Mg1 P1 Pd5 (No. 123) by r2SCAN meta-GGA → interband ε2 (0.5 eV) 18, interband ε2 (0.75 eV) 39, interband ε2 (1 eV) 35, interband ε2 (1.25 eV) 36, interband ε2 (1.5 eV) 28, interband ε2 (2 eV) 25
Dy1 Li3 Se6 Sm2 (No. 12) by r2SCAN meta-GGA → formation energy -1.95 eV per atom
Al1 Au6 Cu1 Sr2 (No. 12) by r2SCAN meta-GGA → reflectance (450 nm) 56 %, reflectance (550 nm) 59 %, reflectance (633 nm) 60 %, reflectance (650 nm) 61 %
Cr1 Fe7 (No. 139) by r2SCAN meta-GGA → site moments (Cr) -2.63 μB
Ba1 O6 Pt1 Rh1 (No. 149) by r2SCAN meta-GGA → gap slope with pressure -1.7 meV/GPa, calculated gap slope with log volume 0.16 eV, calculated least direct gap slope with log volume -0.20 eV, log moment slope with log volume 0.18, hydrostatic bulk modulus 93.7 GPa
K2(H2O2)(C2O4) (No. 15) by r2SCAN shifted to the HSE06 gap → refractive index at long wavelengths 1.54, electronic permittivity 2.38, refractive index at 589 nm 1.56, birefringence at long wavelengths 0.059, birefringence at 589 nm 0.063, Abbe number 59
F4 Hg1 Sr1 (No. 123) by HSE06 hybrid DFT → calculated least direct gap 4.37 eV, calculated band gap with spin-orbit coupling 4.14 eV, calculated least direct gap with spin-orbit coupling 4.14 eV
Al1 Hf4 Zn3 (No. 25) by r2SCAN meta-GGA → mean interband ε2 from 800 to 2500 nm 25
Cl4 Cs2 I2 U1 (No. 139) by r2SCAN+U → net magnetic moment 0.22 μB per atom
Rb3Ag2FeF9 (P-3m1) by r2SCAN+U → electrons per atom (filled shells, F 2p) 5.7, band centre from the Fermi level (filled shells, F 2p) -4.25 eV
C1 Ni1 Si1 Y1 (No. 129) by r2SCAN meta-GGA → permittivity at 633 nm (ε1) 2.0, permittivity at 633 nm (ε2) 11
Fe1 Te4 V1 (No. 31) by r2SCAN+rVV10 → sizes of spin moments (with spin-orbit coupling, V) 1.49 μB, net spin moment (with spin-orbit coupling) 0.75 μB per formula unit
SrPaUS6 (P-31c) by r2SCAN+rVV10 → distance to the next valence band of its spin 0.00 eV, distance to the valence top of the other spin 0.55 eV
Ba3 Ca1 S4 (No. 123) by r2SCAN+rVV10 → bulk modulus 49 GPa
Ce1 P2 Rb2 S7 (No. 5) by r2SCAN+rVV10 → mean Bader basin volume (Rb) 27.6 Å³, mean Bader basin volume (Ce) 20.3 Å³, mean Bader basin volume (P) 10.2 Å³, mean Bader basin volume (S) 31.4 Å³
Co3 Ge1 U2 (No. 194) by r2SCAN meta-GGA → field gradient Vzz (Co) -2.61 ×10²¹ V/m², field gradient's asymmetry (Co) 0.44, quadrupole coupling size (Co) 26.5 MHz, highest NQR line (Co) 5.57 MHz, field gradient Vzz (Ge) -1.62 ×10²¹ V/m², field gradient's asymmetry (Ge) 0.00